With r²SCAN, we obtain for Zr on Al's site in alpha-Al2O3 (space group R-3c) (neutral, 1 unpaired electron) a Zr off-centering distance d_off of 0.18 Å.